Computed values

MACE-MPA-0 (machine-learned potential) gives rhombohedral MgCd2Sn2Se5(11-20) (#160) (4.1 Å thick) a specific surface energy of 0.10 J/m^2.

r²SCAN+SOC gives tetragonal PtAg8(001) (#139) (4.0 Å thick) (remark: doubtful: it includes the strain energy of another functional's geometry) a specific surface energy of 1.14 J/m^2.